| crystal | symmetry | case | functional | remark | result |
|---|---|---|---|---|---|
| adsorbed iridium cluster of 5 atoms on clean GaN(10-10) | - | lowest-energy structure found, unreacted with the surface | rev-vdW-DF2 | the same calculation in r2SCAN+rVV10 missed its lab check; a larger cell may hold a lower, longer shape | binding energy per atom relative to isolated adatoms (positive = bound) 1.65 eV; ΔE for detaching one adatom to infinite separation on the surface 2.25 eV; formation energy per atom relative to the bulk metal 2.10 eV; per-atom atomisation energy of the adsorbed cluster into gas-phase atoms, leaving the clean slab 5.61 eV; fragmentation energy, N → 3 + 2 atoms, both fragments adsorbed 1.71 eV |
| bare MgO(100) surface | - | O atom (bonded to Mo, and to Mg of the surface; O-Mo 1.71 Å, O-surface Mg 2.18 Å) of intact adsorbed MoO2Cl2, adsorbate coverage of 0.71 per nm² | HSE06 ΔSCF on r2SCAN+rVV10 geometries | not checked against measurements; a bond of the surface opens; less sure, as electrons probably drifted into a level that the hole pulls down | chemical shift ΔEb of the oxygen 1s binding energy relative to oxygen bonded to molybdenum in MoO2Cl2 vapour -2.59 eV |
| m-hafnium(IV) oxide | - | F–C defect pair (F_O–C_O), most stable geometry for each charge state | DD-r2SCAN | the supercell may bias an open shell's anisotropy; not checked against measurements | P_min (q = +2, EF at VBM), lowest principal value of the elastic dipole tensor Pij (P > 0 for expansion) -2.0 eV; intermediate principal value of the force dipole tensor (elastic dipole, positive for dilation of the crystal) in the +2 charge state, EF at the valence band top 6.7 eV; largest principal value of the elastic dipole tensor in charge state +2 with the Fermi level at the VBM (positive for lattice expansion) 8.9 eV |
| SrPdGa3 | Cmcm, no. 63 | r²SCAN meta-GGA geometry, axes labelled b, a, c from longest to shortest | LAK | - | product of bulk resistivity and electron mean free path for current along a, with constant mean free path 21.5 ×10⁻¹⁶ Ω m²; ρ₀λ product along b (constant mean free path approximation) 27.8 ×10⁻¹⁶ Ω m²; resistivity–mean free path product for transport along c, constant-λ approximation 19.2 ×10⁻¹⁶ Ω m²; resistivity times electron mean free path (same λ for all states, from the directional mean of the conductivity) 22.3 ×10⁻¹⁶ Ω m² |